a-InGaZnO$_{4}$ (cooling rate 270 K/ps), O atom (bonded to 2 In and 1 Ga; 2.86 Å from the defect) at interstitial H (charge -1; as H on metal; nearest metals Ga at 1.7 Å, In at 2.0 Å, In at 2.7 Å, Ga at 3.1 Å and Ga at 3.1 Å) by HSE06 on r²SCAN geometries (remark: such values missed their lab check; a learned potential made the glass; usually not the lowest form at this charge) => nuclear quadrupole coupling constant C_Q of ¹⁷O 5.38 MHz